We ran LDA on trigonal Bi₂Li₃Tb (space group P3̄m1, No. 164) and found that its theoretical electronic band gap is 0.00 eV.

We ran N12-SX on monoclinic AgBSe₂ (space group Cc, No. 9) (at 8 GPa) and found that its theoretical electronic band gap is 0.81 eV.

When trigonal AlAs₂Y (space group P3m1, No. 156) is calculated with PBEsol, the theoretical electronic band gap is 0.86 eV.

When rhombohedral Cl₂CuK (space group R3̄m, No. 166) (+2% biaxial strain in the (0001) plane, other dimensions held) is calculated with B1WC, the theoretical electronic band gap is 4.76 eV.